DFT results

InGaAs (In fraction 0.875)/In$_{0.8125}$Ga$_{0.1875}$As$_{0.75}$P$_{0.25}$, (001) orientation, at the in-plane lattice constant of GaSb | HSE06 + SOC | electron barrier from the first layer into the second 0.124 eV | hole barrier from the first layer into the second 0.0337 eV | theoretical first layer's gap 0.218 eV | theoretical second layer's gap 0.376 eV
GaAs/GaAsSb (Sb fraction 0.1875), (001) orientation, at the in-plane lattice constant of GaAs | HSE06 + SOC | electron barrier from the first layer into the second -0.00979 eV | hole barrier from the first layer into the second -0.305 eV | theoretical first layer's gap 1.30 eV | theoretical second layer's gap 0.989 eV
Al$_{0.25}$Ga$_{0.75}$As$_{0.875}$Sb$_{0.125}$/InAlAs (In fraction 0.3125), (001) orientation, at the in-plane lattice constant of GaAs | HSE06 + SOC | electron barrier from the first layer into the second -0.0143 eV | hole barrier from the first layer into the second 0.345 eV | theoretical first layer's gap 1.42 eV | theoretical second layer's gap 1.75 eV
InGaAs (In fraction 0.375)/AlGaAs (Al fraction 0.0625), (001) orientation, at the in-plane lattice constant of GaAs | HSE06 + SOC | electron barrier from the first layer into the second 0.362 eV | hole barrier from the first layer into the second 0.188 eV | theoretical first layer's gap 0.823 eV | theoretical second layer's gap 1.37 eV
Hg$_{0.6875}$Cd$_{0.3125}$S$_{0.5}$Te$_{0.5}$/MgTe, (001) orientation, at the in-plane lattice constant of Zn$_{0.25}$Mg$_{0.75}$Te | HSE06 + SOC | electron barrier from the first layer into the second 2.23 eV | hole barrier from the first layer into the second 0.565 eV | theoretical first layer's gap 0.226 eV | theoretical second layer's gap 3.02 eV
SrTi0.75Ge0.25O3/KNbO3 on SrTiO3(001) | a dielectric-dependent hybrid + SOC (remark: this method failed a lab check: barrier for electrons) | electron barrier from the first layer into the second -0.809 eV
β-Al$_{0.25}$In$_{0.25}$Ga$_{1.5}$O$_{3}$/β-Al$_{1.25}$In$_{0.5}$Ga$_{0.25}$O$_{3}$, (001) orientation, at the in-plane lattice constant of β-Ga$_{2}$O$_{3}$ | a dielectric-dependent hybrid + SOC | electron barrier from the first layer into the second 0.441 eV | theoretical first layer's gap 5.04 eV | theoretical second layer's gap 5.60 eV
β-(Al0.25Ga0.75)2O3/β-(Al0.375Ga0.625)2O3, (001) orientation, at the in-plane lattice constant of β-(Al0.375Ga0.625)2O3 | a dielectric-dependent hybrid + SOC | electron barrier from the first layer into the second 0.237 eV | theoretical first layer's gap 5.61 eV | theoretical second layer's gap 5.94 eV
ZnCdTe (Zn fraction 0.0625)/MgTe, (001) orientation, at the in-plane lattice constant of CdTe | HSE06 + SOC | electron barrier from the first layer into the second 0.980 eV | hole barrier from the first layer into the second 0.686 eV | theoretical first layer's gap 1.27 eV | theoretical second layer's gap 2.93 eV
In0.1875Al0.625Ga0.1875As/Al0.875Ga0.125As0.8125P0.1875 on GaAs(001) | HSE06 + SOC | electron barrier from the first layer into the second -0.173 eV | hole barrier from the first layer into the second 0.290 eV | theoretical first layer's gap 1.83 eV | theoretical second layer's gap 1.95 eV
InGaAs (In fraction 0.0625)/Al$_{0.75}$Ga$_{0.25}$As$_{0.75}$Sb$_{0.25}$, (001) orientation, at the in-plane lattice constant of GaAs | HSE06 + SOC | electron barrier from the first layer into the second 0.247 eV | hole barrier from the first layer into the second -0.00340 eV | theoretical first layer's gap 1.19 eV | theoretical second layer's gap 1.44 eV
In$_{0.9375}$Al$_{0.0625}$As$_{0.875}$Sb$_{0.125}$/In$_{0.5}$Al$_{0.5}$As$_{0.6875}$Sb$_{0.3125}$, (001) orientation, at the in-plane lattice constant of GaSb | HSE06 + SOC | electron barrier from the first layer into the second 0.645 eV | hole barrier from the first layer into the second -0.00427 eV | theoretical first layer's gap 0.250 eV | theoretical second layer's gap 0.891 eV